Sc2AlN3 (P-3m1), P3m1 order with 17% unlike pairs by PBEsol -> energy per atom referenced to the P$\bar{3}$m1-ordered phase with 33% unlike pairs 2.524 meV atom⁻¹
ScInAlN$_{3}$ (P3m1), P3m1 ordering, 17% unlike pairs by PET-OMAD-S (machine-learned potential) -> energy per atom referenced to the P$\bar{3}$m1-ordered phase with 33% unlike pairs -7.208 meV atom⁻¹
BaSr$_{2}$O$_{3}$ (P$\bar{3}$m1), P$\bar{3}$m1 ordering, 17% unlike pairs by rSCAN (remark: doubtful: it includes the strain energy of another functional's geometry) -> energy per atom referenced to the P$\bar{3}$m1-ordered phase with 33% unlike pairs 0.290 meV atom⁻¹
Pb$_{2}$GeSe$_{3}$ (P3m1), P3m1 ordering, 33% unlike pairs by HSEsol (remark: doubtful: it includes the strain energy of another functional's geometry) -> energy per atom referenced to the P$\bar{3}$m1-ordered phase with 33% unlike pairs 0.147 meV atom⁻¹
K$_{2}$NaCl$_{3}$ (P$\bar{3}$m1), P3m1 ordering, 17% unlike pairs by WC (remark: doubtful: it includes the strain energy of another functional's geometry) -> energy per atom referenced to the P$\bar{3}$m1-ordered phase with 33% unlike pairs -0.156 meV atom⁻¹